Computed values

Compound & Space group & Method & Remark & Result \\
\hline
Tl3Sc2SbS6 & C2/m & DFT-r2SCAN & - & band gap pressure coefficient -36.5 meV/GPa; calculated change in band gap per unit volumetric strain 1.94 eV; calculated derivative of the smallest direct gap with respect to ln V 0.78 eV; bulk modulus under hydrostatic loading 53.2 GPa \\
GdDyCu2O2Se2 & P4mm & r²SCAN shifted to the HSE06 gap & 4f levels left out & calculated excess of the optical onset over the energy gap 0.05 eV; E_onset (direct absorption, α = 10/μm) 3.10 eV; direct absorption coefficient at 589 nm 0.00 per μm; ideal PCE at 0.5 μm absorber thickness (direct transitions only) 12.4 % \\
Cs6ZnFeO5 & Cm & r²SCAN+U+rVV10 shifted to the HSE06 gap & - & calculated excess of the optical onset over the energy gap 0.26 eV; E_onset (direct absorption, α = 10/μm) 3.84 eV; direct absorption coefficient at 589 nm 0.00 per μm; ideal PCE at 0.5 μm absorber thickness (direct transitions only) 6.6 % \\
Ca2CuFeO3Se & #129 & DFT-HSE06 & - & calculated minimum direct band gap 2.19 eV \\